a 3-layer stack of WSe2 in AbA BcB CaC stacking, sites lettered from the bottom, anions in capitals by optB86b-vdW (remark: not checked against measurements) -> vacuum-aligned VBM (upper-side vacuum) -5.147 eV, CBM energy referenced to the top-surface vacuum level -3.953 eV
stack of 4 MoS₂ monolayers arranged as AbA CaC AcA CaC, atomic planes listed from the bottom, A/B/C for anions and a/b/c for cations by DFT (LDA) (remark: not checked against measurements) -> vacuum-aligned VBM (upper-side vacuum) -5.451 eV, CBM energy referenced to the top-surface vacuum level -4.602 eV
stack of 4 WS₂ monolayers arranged as AbA CaC AcA CaC, atomic planes listed from the bottom, A/B/C for anions and a/b/c for cations by rev-vdW-DF2 with spin-orbit coupling (remark: not checked against measurements) -> Ev(Γ) vs. top-surface vacuum level -5.378 eV, wavefunction weight on layer 1 from the bottom at the valence band edge Ev 15 %, wavefunction weight on layer 2 from the bottom at the valence band edge Ev 42 %, wavefunction weight on layer 3 from the bottom at the valence band edge Ev 35 %, wavefunction weight on layer 4 from the bottom at the valence band edge Ev 8 %, CBM energy at 0.53 of the distance from Γ to K, referenced to the top-surface vacuum level -4.341 eV